Computed values

Crystal & Case & Functional & Remark & ΔEB(In 1s, initial state) with respect to the pristine-film In average [eV] & ΔEB(In 1s, initial state) with respect to the same site in the defect-free cell [eV] \\
\hline
InGaZnO4 quenched into the amorphous state at 270 K ps⁻¹ & In atom (bonded to 5 O; 3.69 Å from the defect) at interstitial H (charge +1; as a hydroxyl; nearest metals Zn at 2.3 Å, In at 2.5 Å, Zn at 2.8 Å, In at 2.9 Å and Zn at 3.1 Å) & r²SCAN & not checked against measurements; a learned potential made the glass; without the cell's charged background, about 0.2 eV higher per unit of positive charge; with the core hole its sign may differ & 0.22 & 0.07 \\